Calculated properties

DFT-r2SCAN gives HfTaIr [Pmmn] a ρλ along the worst axis of 25.1 ×10⁻¹⁶ Ω m².